First-principles data

When the reaction cyclo[CH(SiCl)CHCHCHCH]* → (Cp)* + SiCl* on Si-terminated NiSi2(111) is calculated with rev-vdW-DF2 (remark: this method missed its lab check), the activation barrier from the adsorbed reactant is 0.72 eV.
When SiCl3OCH3* dissociation to CH3O* + SiCl3* on TaSi2(10-12)-Si is calculated with optB88-vdW//rev-vdW-DF2 (remark: the same calculation in rev-vdW-DF2 missed its lab check; DFT didn't follow the whole path), the activation barrier from the adsorbed reactant is 0.47 eV and the energy of the transition state relative to the gas-phase reactant is -0.17 eV.
We ran r2SCAN+rVV10//rev-vdW-DF2 on RhH(PF3)3* → Rh(PF3)3* + H* on Rh(111) (remark: the same calculation in rev-vdW-DF2 missed its lab check; the slab's lower magnetic state isn't used) and found that its activation barrier from the adsorbed reactant is 0.00 eV.
When TiF4(a) → TiF3(a) + F(a) on Si-terminated C54-TiSi2(111) with 8.8 atoms/nm² of predeposited Si (periodic surface cell of 1.36 square nanometres) is calculated with r2SCAN+rVV10//rev-vdW-DF2 (remark: the same calculation in rev-vdW-DF2 missed its lab check on clean surfaces' barriers; DFT didn't follow the whole path; the saddle is mainly another motion than the bond's breaking), the activation barrier from the adsorbed reactant is 0.53 eV, the reverse activation barrier from the separately adsorbed products is 0.70 eV, the energy of the transition state relative to the gas-phase reactant is 0.19 eV and the energy of the transition state less that on the clean surface, both relative to the gas is 0.31 eV.
We ran rev-vdW-DF2 on CH3NCH* dissociation to CH3N* + CH* on NbSi2(10-12)-Si (remark: this method missed its lab check) and found that its activation barrier from the adsorbed reactant is 0.65 eV.
We ran RPBE//rev-vdW-DF2 on the dissociation of adsorbed Al(CH3CH(CH2)CH3)(Cp) into adsorbed Al(Cp) and CH3CH(CH2)CH3 fragments on the Al/Rh-terminated RhAl(110) surface and found that its activation barrier from the adsorbed reactant is 0.86 eV.
We ran RPBE//rev-vdW-DF2 on Al(CH3)2BrCl* → Al(CH3)2Cl* + Br* on the Al-terminated Al3Ta(110) surface and found that its activation barrier from the adsorbed reactant is 0.60 eV.
When CO* → C* + O* on Ni/Si-terminated NiSi(111) is calculated with RPBE//rev-vdW-DF2, the activation barrier from the adsorbed reactant is 1.39 eV and the energy of the transition state relative to the gas-phase reactant is 0.71 eV.
We ran r2SCAN+rVV10//rev-vdW-DF2 on the reaction C2H2* → 2 CH* on Al/Ir-terminated IrAl(110) (remark: the same calculation in rev-vdW-DF2 missed its lab check) and found that its activation barrier from the adsorbed reactant is 2.07 eV and its energy of the transition state relative to the gas-phase reactant is -1.03 eV.
When the elementary step SiBrN(CH3)2* + * → SiN(CH3)2* + Br* on tetragonal WSi2(112) with Si termination is calculated with rev-vdW-DF2 (remark: this method missed its lab check), the activation barrier from the adsorbed reactant is 0.26 eV.
We ran r2SCAN+rVV10//rev-vdW-DF2 on the reaction CH2C(C)O* → CHC(C)O* + H* on Mo(321) (remark: the same calculation in rev-vdW-DF2 missed its lab check) and found that its activation barrier from the adsorbed reactant is 0.50 eV.
We ran optB88-vdW//rev-vdW-DF2 on the reaction SiF2CH3(a) → SiFCH3(a) + F(a) on PtSi(011), Si termination, b < a < c axis convention (remark: the same calculation in rev-vdW-DF2 missed its lab check) and found that its activation barrier from the adsorbed reactant is 0.63 eV.
We ran rev-vdW-DF2 on the transfer of HN(CH3)2 from adsorbed Mo(HN(CH3)2)(NH2) to the Mo/N-terminated β-Mo2N(001) surface to leave adsorbed Mo(NH2) (remark: this method missed its lab check) and found that its activation barrier from the adsorbed reactant is 0.68 eV.
We ran r2SCAN+rVV10//rev-vdW-DF2 on Ti(C2H5)Cl3 dissociation into TiCl3 and C2H5 on the Al-terminated (110) surface of γ-TiAl (remark: the same calculation in rev-vdW-DF2 missed its lab check; the slab's lower magnetic state isn't used) and found that its activation barrier from the adsorbed reactant is 0.72 eV.
When the reaction CH2NCCH* → CHCNCH* + H* on Ru(10-11) is calculated with optB88-vdW//rev-vdW-DF2 (remark: the same calculation in rev-vdW-DF2 missed its lab check), the activation barrier from the adsorbed reactant is 0.77 eV and the energy of the transition state relative to the gas-phase reactant is -3.60 eV.
When the reaction C2H6* → C2H5* + H* on Ru/Si-terminated CsCl-type RuSi(110) is calculated with r2SCAN+rVV10//rev-vdW-DF2 (remark: the same calculation in rev-vdW-DF2 missed its lab check), the activation barrier from the adsorbed reactant is 1.01 eV and the energy of the transition state relative to the gas-phase reactant is 0.71 eV.
We ran r2SCAN+rVV10//rev-vdW-DF2 on the surface dissociation step HCO* + * → CO* + H* on N/Ti-terminated TiN(100) (remark: the same calculation in rev-vdW-DF2 missed its lab check) and found that its activation barrier from the adsorbed reactant is 0.56 eV.
When the reaction HF* → F* + H* on Ni-terminated δ-Ni2Si(100) (axes b < a < c) is calculated with RPBE//rev-vdW-DF2, the activation barrier from the adsorbed reactant is 0.64 eV and the energy of the transition state relative to the gas-phase reactant is 0.58 eV.
When SiH2Cl2* dissociation to SiHCl2* + H* on Si-terminated RhSi(011), a MnP-type structure indexed with b < a < c is calculated with optB88-vdW//rev-vdW-DF2 (remark: the same calculation in rev-vdW-DF2 missed its lab check), the activation barrier from the adsorbed reactant is 0.06 eV and the energy of the transition state relative to the gas-phase reactant is -0.48 eV.
When CH3CCH* → CH3CC* + H* on the Si-terminated Mo3Si(110) surface is calculated with r2SCAN+rVV10//rev-vdW-DF2 (remark: the same calculation in rev-vdW-DF2 missed its lab check), the activation barrier from the adsorbed reactant is 1.10 eV and the energy of the transition state relative to the gas-phase reactant is -1.20 eV.
When iodine transfer from adsorbed MoO2I to the Si-terminated (10-11) surface of hexagonal MoSi2 to form adsorbed MoO2 is calculated with RPBE//rev-vdW-DF2 (remark: the barrier may be too low, as DFT didn't follow the whole path), the activation barrier from the adsorbed reactant is 0.68 eV.
We ran r2SCAN+rVV10//rev-vdW-DF2 on decomposition of surface-bound Cu(cyclo-CH2CH2CHCHCH2CHCHCH) to adsorbed Cu and adsorbed cyclo-CH2CH2CHCHCH2CHCHCH on copper (111) (remark: the same calculation in rev-vdW-DF2 missed its lab check; DFT didn't follow the whole path) and found that its activation barrier from the adsorbed reactant is 0.58 eV.
When the reaction Si2H6* → SiH3SiH2* + H* on Si-terminated CoSi2(111) precovered with 6.3 CH2CHCH2 per nm² (periodic surface cell of 1.12 square nanometres) is calculated with RPBE//rev-vdW-DF2 (remark: the surface itself rearranges; the search may have missed a lower arrangement of the layer; the barrier may be too low, as DFT didn't follow the whole path; a lower path may have been missed; the reactant is unbound in this method, so this means little), the activation barrier from the adsorbed reactant is 2.63 eV.
When the ALD surface step Cu(CH3CH(CH2)CH3)* → Cu* + CH3CH(CH2)CH3* on the Al-terminated θ-CuAl2(001) slab is calculated with rev-vdW-DF2 (remark: this method missed its lab check), the activation barrier from the adsorbed reactant is 0.45 eV.